Compound & System & Method & Remark & Result \\
\hline
initially bare Au(100), after adsorbing 11.9 I per nm² & reaction 1/2 I2(g) → I(surface), 1.34 nm² cell & r2SCAN+rVV10 & this method missed its lab check; a lower structure may exist; a rebuilt layer, which a real surface needn't reach & mean ΔE$_{rxn}$ from zero up to this coverage -0.87 eV; mean ΔE$_{rxn}$ from 8.9 nm⁻² up to this coverage -0.49 eV \\
GaN (10$\bar{1}$0) slab with every top Ga bonded to one NH$_{2}$ and every top N to one H, after swapping 6.1 NH$_{2}$/nm² for Br & reaction NH2(surface) + HBr(g) → Br(surface) + NH3(g), A = 0.99 nm² per surface cell & rev-vdW-DF2//r2SCAN+rVV10 & not checked against measurements & mean ΔE$_{rxn}$ from zero up to this coverage -0.82 eV; mean ΔE$_{rxn}$ from 4.1 nm⁻² up to this coverage -0.43 eV \\
Ge(100)-(2×1), with one OH and one H on each dimer, and every OH on the same side of the row, after replacing 2.3 OH per nm² by F & reaction OH(surface) + 1/2 F2(g) → F(surface) + 1/2 O2(g) + 1/2 H2(g), 1.28 nm² cell & r2SCAN+rVV10 & this method missed its lab check on metals & mean ΔE$_{rxn}$ from zero up to this coverage -0.61 eV \\
O adsorbed on clean InP(110), coverage 16.3 nm⁻² & reaction O(g) → O(surface), A = 1.47 nm² per surface cell & rev-vdW-DF2//r2SCAN+rVV10 & r2SCAN+rVV10 missed its lab check on metals; a rebuilt layer, which a real surface needn't reach & mean ΔE$_{rxn}$ from zero up to this coverage -6.01 eV \\